Calculated properties

We ran r²SCAN on ordered Mg₁.₅Zn₂.₅Ag (No. 2) and found that its V/N is 17 Å3/atom. When Li₄Sm₃DyTe₈ (No. 166) is calculated with r²SCAN+rVV10, the V/N is 29 Å3/atom. We ran r²SCAN+rVV10 on Cs3PbBi2 (Ibam) and found that its V/N is 50 Å3/atom. When LaVGe3 (P63/mmc) is calculated with r²SCAN, the V/N is 20 Å3/atom. We ran r²SCAN on Ca₆Mg₂Ir (No. 225) and found that its V/N is 35 Å3/atom. We ran r²SCAN on SmCoAsO (No. 129) and found that its V/N is 16 Å3/atom. When MnPd5Cu2 (I4/mmm) is calculated with r²SCAN, the V/N is 14 Å3/atom. When ZrPdAl (No. 194) is calculated with r²SCAN, the V/N is 17 Å3/atom.